DFT results

Task: estimate the LC-ωPBE-D3(BJ)/SMD//B3LYP-D4 result for the splitting of the Si–Br bond in SiH₂(SiH₃)–Br (a cluster mimicking Si after halogen-based etching) on reaction with HF under aqueous conditions (3 additional explicit water molecules, 1 M etchant, direct pathway without an adduct, not the lowest path found) (remark: this method missed its lab check).
Answer: maximum Gibbs energy rise from the reactants or any minimum to a later transition state at 25 °C 31.9 kJ mol⁻¹